First-principles data

Task: estimate the CCSD(T)//ωB97X-D3(BJ) result for the gas-phase ion-pair formation e⁻ + EtCHO → CH3CHCHO⁺ + H⁻ + e⁻ (parent molecule: propanal) (remark: not checked against measurements).
Answer: thermodynamic threshold (T = 0 K) 11.81 eV

Q: What does PBE0-D3(BJ)//ωB97X-D3(BJ) give for the gas-phase dissociative ionization e⁻ + Mo(NH2) → Mo + NH2⁺ + 2 e⁻ (remark: not checked against measurements; a structure keeps a stray imaginary mode)?
A: The thermodynamic threshold (T = 0 K) is 13.73 eV.

Task: estimate the PBE0-D3(BJ)//ωB97X-D3(BJ) result for the gas-phase dissociative ionization e⁻ + InH2(SiMe3) → InH2⁺ + SiMe3 + 2 e⁻ (remark: not checked against measurements).
Answer: thermodynamic threshold (T = 0 K) 9.29 eV

Task: estimate the ωB97M-V//ωB97X-D3(BJ) result for the gas-phase dissociative electron attachment e⁻ + MoCl(NMe2) → MoCl⁻ + NMe2 (remark: not checked against measurements; a ground state's spin is unsure).
Answer: thermodynamic threshold (T = 0 K) 1.80 eV

Q: What does B2GP-PLYP-D3(BJ)//ωB97X-D3(BJ) give for the gas-phase ion-pair formation e⁻ + MoFCl3 → MoCl3⁺ + F⁻ + e⁻ (remark: not checked against measurements)?
A: The thermodynamic threshold (T = 0 K) is 10.16 eV.

Q: What does r2SCAN-D4//ωB97X-D3(BJ) give for e + VOF3 → O + VF3+ + 2e (dissociative ionization, gas phase) (remark: not checked against measurements)?
A: The thermodynamic threshold (T = 0 K) is 15.93 eV.

Q: What does B2GP-PLYP-D3(BJ)//ωB97X-D3(BJ) give for the gas-phase dissociative electron attachment e⁻ + ZrCl3(OPh) → ZrCl3⁻ + OPh (remark: not checked against measurements; a ground state's spin is unsure; spin-contaminated)?
A: The thermodynamic threshold (T = 0 K) is 3.23 eV.

Task: estimate the B2GP-PLYP-D3(BJ)//ωB97X-D3(BJ) result for the gas-phase dissociative electron attachment e⁻ + n-C3F7I → n-C3F7 + I⁻ (parent molecule: heptafluoro-1-iodopropane) (remark: not checked against measurements).
Answer: thermodynamic threshold (T = 0 K) -0.81 eV

Task: estimate the B2GP-PLYP-D3(BJ)//ωB97X-D3(BJ) result for the gas-phase ion-pair formation e⁻ + W(SiMe3)F5 → W(SiMe3)F4⁺ + F⁻ + e⁻ (remark: not checked against measurements; a ground state's spin is unsure).
Answer: thermodynamic threshold (T = 0 K) 8.58 eV

Q: What does PBE0-D3(BJ)//ωB97X-D3(BJ) give for the gas-phase dissociative ionization e⁻ + Ir(MeCp)(chd) → Ir(chd)⁺ + MeCp + 2 e⁻ (chd: 1,3-cyclohexadiene) (remark: not checked against measurements)?
A: The thermodynamic threshold (T = 0 K) is 11.45 eV.

Task: estimate the r2SCAN-D4//ωB97X-D3(BJ) result for e + SnH3(SH) → H + SnH2(SH)+ + 2e (dissociative ionization, gas phase) (remark: not checked against measurements).
Answer: thermodynamic threshold (T = 0 K) 10.34 eV

Q: What does r2SCAN-D4//ωB97X-D3(BJ) give for e + TiF(OH)3 → F + Ti(OH)3+ + 2e (dissociative ionization, gas phase) (remark: not checked against measurements)?
A: The thermodynamic threshold (T = 0 K) is 13.19 eV.